First-principles data

formula; symmetry; functional; remark; highest Γ-point phonon frequency [cm-1]
BaLaN; P4/nmm; MACE-MPA-0 (machine-learned potential); without LO-TO splitting; 354
ordered CuMg₀.₂₅Cd₀.₇₅Bi; P4̄3m, #215; PET-OMAD-S (machine-learned potential); without LO-TO splitting; 189